Crystal & Space group & Method & Volume [Å³/atom] \\
\hline
Mg2Zn3HgO6 & C2 & DFT (r2SCAN) & 10.4 \\